Simulation summary

Within PET-OMat-S (machine-learned potential), RbHS (rubidium hydrosulfide) [R3m] (under 3 GPa) is found to have a ΔH relative to Cmcm of 6.340 meV/atom.